DFT results

(101) face of alpha-cristobalite SiO2 carrying 4.9 hydroxyls per square nanometre as single silanols, Sb atom (in C2H6O2Sb; bonded to 2 O, and to O of the surface) of the adsorbed product of the step O-Sb(OEt)2* + H2O → O-Sb(OH)(OEt)* + EtOH (earlier: Sb(OEt)3 binds at O-H and loses OEt as EtOH), surface concentration Γ = 0.61 nm⁻² / PBEsol ΔSCF on r²SCAN+rVV10 geometries (remark: its lab check passed, but had no case like this; its calibration, in a metal, may not carry over; the product may have lower forms; less sure, as electrons probably drifted into a level that the hole pulls down) / E_B(Sb 3d5/2) (adsorbate-free surface E_vac = 0, calibrated to one experimental line): 536.72 eV